First-principles data

With MACE-MPA-0 (machine-learned potential), we obtain for a Br_S center in ε-In₂S₃ (1 in 18) an energy of substitution of -0.5 eV.

Calculations on N substituting for S (site 1 of 5) in Sn3PtS5Se3 in Pm (1 in 10) with r²SCAN+D3(BJ)-ATM yield an energy of substitution of 3.0 eV.

With LDA, we obtain for a Li_Si center (site 2 of 2) in moganite (SiO₂) (1 in 18) (remark: doubtful: it includes the strain energy of another functional's geometry) an energy of substitution of 11.2 eV.

With PET-MAD-S 1.6 (machine-learned potential), we obtain for a W_Ta center in Ta₄FeP in P4/mcc (1 in 16) an energy of substitution of 0.5 eV.